Calculated properties

crystal & space group & case & method & frequency at which the normalised accumulated lattice thermal conductivity for 100 nm crystallites reaches 50% [cm⁻¹] & frequency at which the normalised accumulated lattice thermal conductivity for 100 nm crystallites reaches 90% [cm⁻¹] \\
\hline
WTeSe & P-6m2 & at 300 K & r2SCAN+rVV10 & 73 & 111 \\